Calculated properties

Formula	System	Method	Remark	Quadrupole coupling C_Q of ¹⁷O [MHz]
low-density a-InGaZnO4 (ρ = 5.53 g/cm³)	O atom (bonded to 2 In and 2 Zn; 3.43 Å from the defect) at interstitial H (charge -1; as a hydroxyl; nearest metals Ga at 2.6 Å, Ga at 2.7 Å, Zn at 2.8 Å, In at 2.9 Å and In at 3.0 Å)	HSE06 on r²SCAN geometries	such values missed their lab check; a learned potential made the glass; metals trap two of the electrons, and in HSE06 such forms are almost never as stable as charge +1; includes a lasting rearrangement of the glass	2.02